Computed values

P for Ge in plane 1 (site 2, with 2 Ge and 2 Si as neighbours) at a contact of amorphous Ti0.50(Si,Ge)0.50 on Si0.5Ge0.5, sample 7
functional: DFT-r2SCAN
volume increase due to the dopant: -3.95 Å3
post-dopant-removal residual energy: 0.00027 eV
abs(ΔV) remaining after removal of the dopant: 0.22 Å3

Ga-doped a-Ti0.50(Si,Ge)0.50/Si0.5Ge0.5 contact (wide sample 6, dopant on Si site 3 in plane 2, coordination: 2 Ge + 2 Si)
functional: a tunnelling model on r2SCAN (our DFT code, unrelaxed)
log10 of the specific contact resistance in Ω cm²: -9.27

Σ5(310) boundary in Cu with co-segregated S (interstitial position 1) and O (open substitutional position)
functional: r2SCAN (our DFT code, on a learned potential's structure, mesh ang: 45)
E_seg per defect: -1.06 eV
grain boundary excess energy: -0.72 J/m²

oxygen on Rh(111), after 31.5 L of O2 at 450 K
functional: r2SCAN (VASP)
differential O adsorption energy at the final coverage: -1.55 eV
integral adsorption energy per O atom: -1.93 eV

Si migration along the Si⁰–Si²⁺–O path at the Si(001)/SiO2 interface (model A, entry 38, Si–Si = 2.34 Å, ∠Si–O–Si = 143°)
functional: HSE06 (VASP, on a learned potential's structure, mesh: 2)
formation energy E_f relative to the atom in bulk crystalline Si: 4.42 eV

oxygen adlayer on a Pt(111) slab strained by +1%
functional: HSE06 (VASP, free layers: 3, k points: 12, layers: 6)
adsorption energy E_ads of O at 1/4 monolayer: -1.27 eV
change in surface work function upon adsorption of 1/4 ML: 0.23 eV

the reaction of HF and CH3OH with F3Si-OSiF3
functional: CCSD(T) (Psi4, basis: jun-cc-pV(T+d)Z, threshold: 0.0002)
energy barrier: -0.154 eV

insertion reaction of Ga(OH) with the H3Si-Cl bond
functional: MP2 (PySCF)
binding energy Eb of the complex: 12.98 kJ mol⁻¹

CO2 leaving (H3C)3Si-OCOF
functional: CCSD(T) at the basis limit
reaction energy: -0.932 eV

O making the Si(0)-Si(+3)-O diffusion jump at the (111)-oriented Si/SiO2 boundary (structural model E, entry no. 33, 2.43 Å Si-Si bond, 131° Si-O-Si angle)
functional: r2SCAN (CP2K, relaxed, arrangements: 3, force limit: 0.015)
formation energy E_f relative to the atom in bulk crystalline Si: -1.97 eV

silicon atom jump along the Si⁰–C–O pathway, where carbon replaces Si¹⁺, at the +1.0%-strained Si(110)–SiO2 interface (entry 55 of model G, with Si–Si length 2.34 Å and Si–O–Si bond angle 150°)
functional: r2SCAN (VASP, on a learned potential's structure, mesh: 3)
formation energy E_f relative to the atom in bulk crystalline Si: 2.71 eV

chemisorbed O on 1 ML Co/Ni(111) strained by +3%
functional: RPA (VASP, free layers: 2, k points: 12, layers: 4)
adsorption energy E_ads of O at 1/4 monolayer: -2.73 eV
ΔE_ads(O, 1/4 → 1/2 ML): -1.51 eV

oxygen adlayer on a Pd(111) slab strained by +5%
functional: RPA (VASP)
adsorption energy E_ads of O at 1/4 monolayer: -1.53 eV

oxygen on a monolayer of Ir on Pt(111) at -3% strain
functional: HSE06 (our DFT code)
adsorption energy E_ads of O at 1/4 monolayer: -2.14 eV
ΔE_ads(O, 1/4 → 1/2 ML): -1.73 eV
change in surface work function upon adsorption of 1/4 ML: 0.23 eV

wide sample 4 of the a-Ti0.50(Si,Ge)0.50/Si0.5Ge0.5 interface with the Ge atom at film site 15 replaced by Al (coordination shell of 5 Ti, 2 Ge and 2 Si)
functional: DFT-r2SCAN
volume increase due to the dopant: -2.91 Å3
post-dopant-removal residual energy: 8e-05 eV
abs(ΔV) remaining after removal of the dopant: 0.14 Å3

O_ads on Ru(0001) covered with one monolayer of Rh and then dosed with 10 L of O2 at 500 K
functional: BEEF-vdW (VASP, hop ceiling: 0.3)
differential O adsorption energy at the final coverage: -1.59 eV
integral adsorption energy per O atom: -1.65 eV